Simulation summary

[RPBE//rev-vdW-DF2] the reaction SiN(CH3)2* + H* → HN(CH3)2* + Si* on Sc/Si-terminated ScSi(010) (axes c < a < b) (remark: a lower path, on which other bonds change too, may exist): activation barrier from the separately adsorbed reactants = 1.91 eV
[optB88-vdW//rev-vdW-DF2] reaction HfCp2(NH)Cl* + H* → HfCp2(NH)* + HCl* on Hf/N-terminated HfN(100) (remark: the same calculation in rev-vdW-DF2 missed its lab check; the barrier may be far too high, as the path may not begin at the reactant's lowest pose; the path's real top is probably higher; probably too high; only an estimate, as no saddle converged; a reactant or product has no intact minimum): activation barrier from the separately adsorbed reactants = 3.70 eV
[r²SCAN+rVV10//rev-vdW-DF2] the reaction Rh(CH2CHCH2)3* + H* → Rh(CH2CHCH2)2* + CH3CHCH2* on Rh(211) precovered with 11.2 H per nm², 1.78 nm² cell (remark: the same calculation in rev-vdW-DF2 missed its lab check on clean surfaces' barriers; a lower path, on which other bonds change too, may exist; the barrier may be too low, as DFT didn't follow the whole path; the slab's lower magnetic state isn't used): activation barrier from the separately adsorbed reactants = 0.64 eV
[RPBE//rev-vdW-DF2] ALD surface step H2O* + F* → HF* + OH* on Ru(0001) with 11.8 nm⁻² of preadsorbed F, supercell area of 1.02 nm²: activation barrier from the separately adsorbed reactants = 1.17 eV